HSE06 on r2SCAN+rVV10 geometries run on Pca2₁ Hf0.5Zr0.5O2 with 12.5% Ga on cation sites, compensated by vacancies on 3.12% of O sites, in-plane lattice fixed to the polar phase's (001) plane at 0% biaxial strain, most stable orientation of this phase, one Hf14Zr14Ga4O62 special quasirandom structure (remark: not checked against measurements) finished: HOMO offset relative to the polar Pca2_1 film, with levels aligned at the anions = 0.00 eV, CBO with respect to the polar Pca21 film, aligned at the anions = 0.00 eV